Calculated properties

monoclinic AgAuO3 (Cc, no. 9); DFT (r2SCAN); electron effective mass m*: 1.15 m_e
RhNiZn2 (Fm-3m), (110) surface, 4.1 Å film; DFT (LDA); WF: 4.96 eV
indium vanadate-V, H dopant on an O site (4-fold site), 1 in 32; DFT (r2SCAN); energy of substitution: 3.01 eV
phi-AgIn2 (I4/mcm), Ta substituting for In, 1 in 16; DFT (r2SCAN); a: 6.853 Å; c: 5.632 Å; average distance from the dopant site to its 15 nearest neighbors: 3.285 Å; ΔV/V (per-atom volumes): -2.053 %
orthorhombic Rb4AuBr3 (Cmmm, no. 65), neutral Br vacancy defect (site 1 of 2), 32-atom cell, from the pure elements; DFT (LDA) (remark: doubtful: it includes the strain energy of another functional's geometry); formation enthalpy: 4.60 eV
rhombohedral YScCSe (R3m, no. 160), (11-20) facet, 8.9 Å film; DFT-PBEsol; IP: 3.70 eV
orthorhombic Hf2Nb2CN2 (Imm2, no. 44), (010) facet, 11.2 Å film; DFT-PBEsol; surface formation energy: 1.81 J m-2
Na2TiO3 (C2/c), (001) surface, 7.5 Å film; hybrid DFT (HSE06); theoretical band gap: 4.85 eV